Calculated properties

Calculations on rhombohedral Cd4MnSe5 (R3m) (under an applied pressure of 4 GPa) with revPBE yield a total magnetic moment per atom of 0.5 μ_B/atom.

With PBE+U, we obtain for orthorhombic EuHg2P4 (Fddd) an E_f of -0.1 eV atom⁻¹.

With LDA (VWN), we obtain for GaSnAs2 (R-3m) (at 7.5 GPa) a density of electronic states g(E) within roughly 0.2 eV on either side of the Fermi level of 0.376 states/eV per atom.

With PBE+D3(BJ), we obtain for Zn2N (R-3m) an E_f of 0.4 eV atom⁻¹.